First-principles data

DD-RSH-CAM run on rutile TiO₂ in P4₂/mnm, Sc substitutional on Ti (ScTi) finished: Sc dopant offset from the lattice site at q = +1 = 0.15 Å